Within derived from AMSET without the carriers' screening of phonons (r²SCAN's bands fitted to HSE06's, with spin-orbit coupling), and from the phonons' Boltzmann equation (r²SCAN), SrPt2As2 (space group P21/c) (temperature: 300) is found to have a peak n-type ZT at 600 K with the lattice thermal conductivity scaled from 300 K of 0.45.
half-Heusler YNiBi (space group F-43m) (temperature: 300, bands: hse06, carriers: holes, doping: 19) was studied in r²SCAN's bands fitted to HSE06's (with spin-orbit coupling), where its band gap used in the calculation (HSE06 with spin-orbit coupling) equals 0.17 eV.
Na₂Gd₃VW₄O₂₀ (space group I-4) was studied in r²SCAN, where its cell volume per atom equals 12.8 Å³/atom.
Co₂Ga₂GeO₈ (space group C2/m) was studied in r²SCAN+U, where its crystallographic density Dx equals 5.75 g cm⁻³ and its signed distance to the hull of all other phases (positive above) equals 42 meV/atom.
Within r²SCAN with the gap of HSE06, with independent particles, Bi2Co3O9 (space group I23) is found to have an imaginary refractive index k of the film at 365 nm of 0.69 and a thin-film refractive index (n) at λ = 365 nm of 2.69.
Within r²SCAN, ordered Na₁.₅Li₁.₅Ge (space group P6₃/mcm) is found to have a crystallographic density Dx of 2.40 g cm⁻³, a signed distance to the hull of all other phases (positive above) of 135 meV/atom, a cohesive energy of 2.09 eV atom⁻¹ and a DOS at EF of 0.20 per eV per atom.
In8As7P (space group F-43m) was studied in r²SCAN+rVV10, where its cell volume per atom equals 27.8 Å³/atom.
Within time-dependent r²SCAN, 3C-silicon carbide (space group F-43m) is found to have a main EELS peak energy (TDDFT) of 22.5 eV.
Within r²SCAN, Ni₂Al₃Si (space group P-4m2) is found to have a K0 of 136 GPa.
Within r²SCAN, pyrochlore samarium zirconate (remark: 4f moments left out) is found to have a magnetic moment per atom of 0.00 μB per atom.
Within GGA-PBEsol, the (100) Pd₄H₃ surface (space group Cmmm) is found to have a workfunction of 5.18 eV.
BeGa2O4 (space group I-42d) was studied in r²SCAN, where its K0 equals 144 GPa.
MgZnAsI (space group R-3m) (temperature: 900, bands: hse06, carriers: electrons, doping: 19) was studied in AMSET without the carriers' screening of phonons (r²SCAN's bands fitted to HSE06's, with spin-orbit coupling), where its electron POP scattering rate at 900 K (undoped crystal) equals 283.0 per ps and its AMSET thermopower at n = 10¹⁹ cm⁻³ and T = 900 K equals -487 uV/K.
Within r²SCAN, hexagonal Pd₂Ge is found to have a ratio of the second-largest to the largest principal plasma energy of 0.83, a flat-surface absorptance averaged over the solar spectrum of 43 %, a daylight transmittance at a film thickness of 10 nm of 18 %, a quasi-static Q_LSPR (−ε1/ε2) at 633 nm of 0.00, an optical reflectivity at a wavelength of 633 nm of 54 % and a difference in reflectivity between polarization directions at a wavelength of 633 nm of 0 points.
Within r²SCAN+U, Cu3Co2ScO6 (space group P63/mcm) is found to have a cell volume per atom of 10.7 Å³/atom.
Within r²SCAN, bismuth oxide (space group P-42₁c) is found to have a crystallographic density Dx of 8.90 g cm⁻³, a signed distance to the hull of all other phases (positive above) of 8 meV/atom and a cohesive energy of 3.89 eV atom⁻¹. Experimentally, it has a density of 9.14 g/cm³ (β, tetragonal). Experimentally, Bi2O3 (P21/c) has a cohesive energy of 3.61 eV per atom (heats of formation).